## ZrGe₂O₆ [#162]
r2SCAN meta-GGA results
high-frequency dielectric constant: 4.28
frequency of the lowest-lying optical mode: 182 cm^-1
frequency of the highest optical mode at the Γ point (LO–TO splitting included): 776 cm^-1
greatest of the three principal refractive indices: 2.07
largest principal Born effective charge of Zr: 6.37 e

## lutetium scandium tungsten nitride LuScW₂N₆ [#7]
r2SCAN meta-GGA results
high-frequency dielectric constant: 12.19

## Ga₂Si₄O₁₁ [#1]
r2SCAN meta-GGA results
high-frequency dielectric constant: 2.44
frequency of the softest optical mode at the Brillouin-zone center: 79 cm^-1
frequency of the highest optical mode at the Γ point (LO–TO splitting included): 1263 cm^-1

## arsenopyrite-type FeAsTe
r2SCAN meta-GGA results
high-frequency dielectric constant: 21.35
frequency of the lowest-lying optical mode: 103 cm^-1
frequency of the highest optical mode at the Γ point (LO–TO splitting included): 353 cm^-1
greatest of the three principal refractive indices: 4.73
average Fe BEC: -5.57 e

## Hf₃SiO₈ [#8]
r2SCAN meta-GGA results
high-frequency dielectric constant: 4.35
frequency of the softest optical mode at the Brillouin-zone center: 93 cm^-1
frequency of the highest optical mode at the Γ point (LO–TO splitting included): 935 cm^-1
mean infrared-active phonon frequency: 193 cm^-1

## La₂MgTiO₆ (lanthanum magnesium titanate) [#11]
DFT (PBEsol) results
high-frequency dielectric constant: 5.35
frequency of the softest optical mode at the Brillouin-zone center: 87 cm^-1
frequency of the highest optical mode at the Γ point (LO–TO splitting included): 708 cm^-1

## Te₃O₈ [#5]
r2SCAN meta-GGA results
high-frequency dielectric constant: 4.32

## KIBrCl [#12]
r2SCAN meta-GGA results
high-frequency dielectric constant: 3.72

## KBH₄ (potassium tetrahydroborate) [#160]
r2SCAN meta-GGA results
high-frequency dielectric constant: 2.07
frequency of the softest optical mode at the Brillouin-zone center: 47 cm^-1
frequency of the highest optical mode at the Γ point (LO–TO splitting included): 2415 cm^-1

## two-layer pseudowollastonite (CaSiO3) [C2/c]
r2SCAN meta-GGA results
high-frequency dielectric constant: 2.72
frequency of the lowest-lying optical mode: 77 cm^-1
frequency of the highest optical mode at the Γ point (LO–TO splitting included): 1171 cm^-1
Pekar factor 1/ε∞ − 1/ε_0: 0.259

## Zr5Ti9S28 [C2/m]
r2SCAN meta-GGA results
high-frequency dielectric constant: 12.04

## sodium thallium fluoride Na₃TlF₆ [#163]
r2SCAN meta-GGA results
high-frequency dielectric constant: 2.02
frequency of the softest optical mode at the Brillouin-zone center: 37 cm^-1
frequency of the highest optical mode at the Γ point (LO–TO splitting included): 470 cm^-1

## cubic cesium strontium chloride [#221]
r2SCAN meta-GGA results
high-frequency dielectric constant: 2.48

## vanadium molybdenum oxide V₂MoO₈ [#8]
r2SCAN meta-GGA results
high-frequency dielectric constant: 5.52
frequency of the lowest-lying optical mode: -114 cm^-1
frequency of the highest optical mode at the Γ point (LO–TO splitting included): 1088 cm^-1
greatest of the three principal refractive indices: 2.57
largest principal Born effective charge of V: 7.20 e

## PbSbO₂Cl [#63]
r2SCAN meta-GGA results
high-frequency dielectric constant: 5.19
frequency of the lowest-lying optical mode: 58 cm^-1
frequency of the highest optical mode at the Γ point (LO–TO splitting included): 602 cm^-1

## BaHfB₂O₆ [#167]
r2SCAN meta-GGA results
high-frequency dielectric constant: 3.19
frequency of the softest optical mode at the Brillouin-zone center: 49 cm^-1
frequency of the highest optical mode at the Γ point (LO–TO splitting included): 1405 cm^-1